Simulation summary

At the r²SCAN level, a NbP(20-21) slab (P63/mmc) shows an electron work function of 4.2 eV.

At the HSE level, Cu2RuSiSe4 (I-42m) (remark: the magnetic order is undecided) shows a maximum local magnetic moment of 2.58 μB and a saturation magnetization of 0.00 T.

According to r²SCAN+rVV10, MnVW4Se12 (Amm2) has a ΔHf of -0.6 eV per atom.

According to r²SCAN, Zr8Si2C7 (P-3m1) has a cell volume per atom of 14 Å3/atom.

At the HSE level, Pb3Al4O9 (Cmm2) shows a magnetization M of 0.0 μ_B/atom.

At the DD-RSH-CAM with spin-orbit coupling level, B14As3P11 (P3m1) shows a calculated bandgap energy of 1.2 eV.

At the r²SCAN+rVV10 level, Ca15GeSi16N32 (P1) shows a shear modulus of elasticity of 82 GPa and a Young's modulus (Y) of 205 GPa.

According to r²SCAN, Ni26Bi15S16 (Pm) has a cell volume per atom of 18 Å3/atom.

At the HSE level, Ca3Mn2O5 (R-3m) shows a cell volume per atom of 13 Å3/atom.

At the r²SCAN level, the (101) surface of BaSr3Ag4 (Pm) shows a non-dissociative NH3 adsorption energy with the r2SCAN functional of -0.70 eV.

At the the study of doping limits (r²SCAN+rVV10, against HSE06's band edges) level, InGa2Te3 (C2/m) shows a Fermi-level limit for hole doping, measured upward from the top of the valence band of -0.65 eV.

At the r²SCAN level, alpha-CuGaO2 shows a density of 6.27 g/cm3, a decomposition energy (negative if stable) of -14 meV atom⁻¹ and a crystal binding energy relative to isolated atoms of 4.58 eV per atom. As measured, it has a density of 6.034 g/cm³ (X-ray).